[LDA] tetragonal (P42/nmc) ZrO2 with La on 12.5% of the cation sites and Ta on 12.5% of the cation sites, stress-free, one quasi-random Zr24La4Ta4O64 cell (remark: not checked against measurements; the tetragonal cell is distorted, and is tetragonal only on average): one third of the trace of the optical dielectric tensor = 5.55
[HSE06] Hf0.5Zr0.5O2 in the tetragonal P42/nmc structure with Be replacing 9.38% of the cations, charge-balanced by vacancies on 4.69% of the O sites, fully relaxed Zr15Hf14Be3O61 supercell, one special quasi-random structure (remark: not checked against measurements; the tetragonal cell is distorted, and is tetragonal only on average): one third of the trace of the optical dielectric tensor = 4.37